First-principles data

ordered Zr$_{0.5}$Hf$_{0.5}$O$_{2}$ (P$\bar{4}$m2, no. 115)
functional: DFT (PBE)
computed E$_{g}$: 4.3 eV

NbMo$_{3}$S$_{8}$ (Pmm2, no. 25), (010) plane strained biaxially by +2.4%
functional: GFN1-xTB (tight binding)
remark: doubtful: it relaxed to a cell whose proportions differ from the given one's by over 8%
DOS within ~0.4 eV of E$_{F}$: 0.332 states/eV per atom
strain energy: 10.91 meV/atom
average in-plane normal stress (+ tensile, − compressive): 3.846 GPa